Calculated properties

At the r2SCAN meta-GGA level, a (010) slab of CsAsH (C2/m) (slab thickness = 8.5 Å) shows an electron affinity of 2.16 eV.
At the BLYP level, a substitutional tin impurity at the gallium site (Sn_Ga) in a sheet of GaSF (1/12 substitution) (remark: doubtful) shows an electron affinity of 5.68 eV.
At the r2SCAN meta-GGA level, a two-dimensional crystal of Bi₂Sb₄SeTe₈ (remark: doubtful) shows an electron affinity of 4.28 eV.
According to rev-vdW-DF2, a two-dimensional crystal of BiIn₂SbTe₆ (Pm) (1-layer-thick film) (remark: doubtful) has an electron affinity of 4.91 eV.
According to HSE12, a (010) slab of YInSe₃ (P2₁/m) (slab thickness = 8.3 Å) has an electron affinity of 3.86 eV.
According to HSE12, a (001) slab of BaSn₂O₃ (Imma) (slab thickness = 15.4 Å) has an electron affinity of 2.93 eV.
At the r²SCAN+rVV10 level, a two-dimensional crystal of ZrSnS₄ (C2/m) (2-layer) shows an electron affinity of 5.38 eV.
According to r²SCAN+SOC, the (100) surface of Cu2GeSTe2 (Imm2) (4.2 Å film) has an electron affinity of 3.90 eV.
At the HSE06 hybrid DFT level, a (001) slab of CsAuTe (Pmma) (slab thickness = 7.3 Å) shows an electron affinity of 1.82 eV.
According to DFT-LDA, a (110) slab of RbScO₂ (thickness t ≈ 10 Å (ordered-cell indices)) has an electron affinity of 1.90 eV.
At the vdW-DF3-opt1 level, a (010) slab of Ba₂HgAsSb (P2₁/m) (slab thickness = 14.1 Å) shows an electron affinity of 3.18 eV.
At the DFT-LDA level, a (010) slab of Cs₄PtO₄ (C2/m) (slab thickness = 6.6 Å) shows an electron affinity of 1.44 eV.
At the HSE06 hybrid DFT level, a (112̄0) slab of barium metatantalate (P3̄1m) (slab thickness = 5.3 Å) shows an electron affinity of 1.48 eV.
At the DFT (PBEsol) level, the (10-10) surface of Ca3STe2 (P63/mmc) (3.7 Å film) shows an electron affinity of 3.08 eV.
At the HSE06 hybrid DFT level, a (001) slab of Cu₄ZrS₄ (I4̄2m) (slab thickness = 5.3 Å) shows an electron affinity of 3.53 eV.
According to HSE06 hybrid DFT, a (110) slab of ordered PbSe₀.₇₅Te₀.₂₅ (P4/mmm) (slab thickness = 9.3 Å) has an electron affinity of 3.61 eV.